Relaxed structures from a DFT study of a free-standing (001) film of 6 cation layers cut from antipolar orthorhombic (Pbca) Hf0.5Zr0.5O2; indexed on a 10.0 × 5.2 × 5.1 Å cell, Hf and Zr in alternate planes, with 5 H2O taken up on each face per 53 Å² cell

They can include metastable forms, forms that only their symmetry keeps from distorting, and reference structures, such as a clean host or a free molecule. Many lattices were held, and may come from another functional. Learned potentials proposed many of the starting structures, and made any amorphous part.

A film (20 H, 12 Hf, 58 O and 12 Zr atoms), relaxed in r2SCAN+rVV10:
102
Lattice="5.238 0 0 0 10.0239 0 0 0 35.2" pbc="T T F"
H 0.546 5.259 6.995
O 1.26 5.596 7.543
H 0.847 6.313 8.099
H 2.29 7.768 8.858
H 4.009 0.093 9.092
H 1.328 4.833 9.055
H 4.709 7.488 9.123
O 0.393 7.265 9.393
O 3.092 7.826 9.392
H 3.333 6.065 9.63
H 0.732 8.913 9.671
O 3.875 0.379 10
O 1.244 4.671 10.029
O 3.822 5.304 10.017
O 1.181 9.73 10.007
H 2.637 1.499 10.254
H 0.034 3.507 10.304
O 1.999 2.072 10.747
O 4.635 2.925 10.788
Hf 0.192 6.192 11.208
Zr 2.802 8.828 11.217
Hf 0.2 1.041 11.289
Zr 2.803 3.964 11.289
O 1.921 7.121 11.93
O 4.554 7.907 11.901
O 3.886 0.26 12.481
O 1.271 4.786 12.507
O 4.009 5.265 12.54
O 1.389 9.797 12.533
O 0.663 2.073 13.182
O 3.263 2.936 13.218
Hf 2.447 1.165 13.812
Zr 5.067 3.825 13.811
Hf 2.434 6.168 13.786
Zr 5.059 8.846 13.783
O 0.669 7.113 14.447
O 3.271 7.917 14.406
O 3.995 0.242 15.031
O 1.371 4.794 15.051
O 3.876 5.255 15.079
O 1.26 9.806 15.062
O 1.969 2.095 15.699
O 4.602 2.908 15.733
Hf 0.19 1.143 16.343
Zr 2.804 3.846 16.343
Hf 0.185 6.156 16.312
Zr 2.799 8.855 16.308
O 4.597 7.92 16.923
O 1.963 7.106 16.961
O 3.874 0.242 17.567
O 1.256 4.79 17.586
O 3.991 5.254 17.617
O 1.371 9.803 17.599
O 0.665 2.094 18.225
O 3.268 2.906 18.259
Hf 2.436 6.155 18.842
Zr 5.061 8.857 18.84
Hf 2.443 1.143 18.875
Zr 5.064 3.843 18.874
O 3.261 7.922 19.447
O 0.655 7.102 19.479
O 3.989 0.242 20.106
O 1.366 4.789 20.122
O 1.255 9.805 20.137
O 3.869 5.253 20.155
O 1.961 2.1 20.746
O 4.589 2.903 20.774
Hf 0.19 1.163 21.398
Zr 2.806 3.837 21.408
Hf 0.184 6.167 21.37
Zr 2.799 8.836 21.371
O 1.97 7.079 21.982
O 4.608 7.945 21.957
O 3.864 0.255 22.641
O 1.243 4.787 22.654
O 3.99 5.261 22.705
O 1.366 9.801 22.685
O 0.686 2.117 23.255
O 3.3 2.907 23.303
Hf 2.427 6.053 23.888
Zr 5.065 8.968 23.871
Hf 2.429 1.19 23.966
Zr 5.064 3.822 24.003
O 3.212 7.947 24.349
O 0.635 7.099 24.425
H 5.219 6.519 24.904
H 2.621 8.51 24.896
O 4.009 0.264 25.114
O 1.455 4.744 25.183
O 4.005 5.471 25.176
O 1.346 9.715 25.193
H 1.868 3.928 25.565
O 2.236 2.288 25.722
O 4.69 3.041 25.909
H 4.309 0.521 26.001
H 3.729 2.788 25.952
H 3.927 5.13 26.072
H 1.099 9.999 26.088
H 1.766 1.914 26.48
H 5.171 2.049 26.751
O 0.25 1.167 27.278
H 0.027 1.271 28.205
